With transition-state theory on optB88-vdW//r2SCAN+rVV10, we obtain for 1-octanethiol adsorbed on amorphous HfO2 with 6.7 OH per nm² (2.39 nm² cell) (remark: not checked against measurements; one patch of a glass that a learned potential made) a Arrhenius activation energy of molecular desorption (250 °C) of 1.56 eV, a log10 of the rate constant of molecular desorption in s⁻¹ (150 °C) of 0.9, a log10 of the rate constant of molecular desorption in s⁻¹ (250 °C) of 4.5, a log10 of the rate constant of molecular desorption in s⁻¹ (350 °C) of 6.9 and a log10 of the rate constant of molecular desorption in s⁻¹ (450 °C) of 8.6.

With transition-state theory on optB88-vdW//r2SCAN+rVV10, we obtain for MoCl5 adsorbed on a full inhibitor layer of benzoic acid (bound by PhCOOH → C7H5O2* + ½ H2; 5.6 per nm²), less one molecule per cell, on clean TiN(100) (1.78 nm² supercell) (remark: not checked against measurements; each molecule is taken to wait as the bound ion; the adsorbed precursor is ionized, so this holds only at about one per cell; with estimated vibrations) a Arrhenius activation energy of molecular desorption (400 °C) of 1.70 eV, a log10 of the rate constant of molecular desorption in s⁻¹ (250 °C) of 0.4, a log10 of the rate constant of molecular desorption in s⁻¹ (400 °C) of 4.1 and a log10 of the rate constant of molecular desorption in s⁻¹ (550 °C) of 6.4.

Calculations on bis(ethylcyclopentadienyl)ruthenium adsorbed on a full inhibitor layer of (dimethylamino)trimethylsilane (bound by SiMe3(NMe2) → SiC5H14N* + ½ H2; 2.0 per nm²), less one molecule per cell, on bare Rh(111) (0.99 nm² cell) with transition-state theory on rev-vdW-DF2//r2SCAN+rVV10 (remark: not checked against measurements; crowded by its periodic images; its electronic state is in doubt; r2SCAN+rVV10's magnetism here may be an artefact; with estimated vibrations) yield a Arrhenius activation energy of molecular desorption (250 °C) of 0.84 eV, a log10 of the rate constant of molecular desorption in s⁻¹ (150 °C) of 8.2, a log10 of the rate constant of molecular desorption in s⁻¹ (250 °C) of 10.2 and a log10 of the rate constant of molecular desorption in s⁻¹ (350 °C) of 11.4.

Calculations on tricarbonyl(trimethylenemethane)ruthenium adsorbed on a full inhibitor layer of aniline (bound by aniline → aniline*; 1.3 per nm²), less one molecule per cell, on bare Ir(111) surface (1.59 nm² supercell) with transition-state theory on optB88-vdW//r2SCAN+rVV10 (remark: not checked against measurements; with estimated vibrations) yield a Arrhenius activation energy of molecular desorption (250 °C) of 2.77 eV, a log10 of the rate constant of molecular desorption in s⁻¹ (150 °C) of -14.1, a log10 of the rate constant of molecular desorption in s⁻¹ (250 °C) of -7.8 and a log10 of the rate constant of molecular desorption in s⁻¹ (350 °C) of -3.5.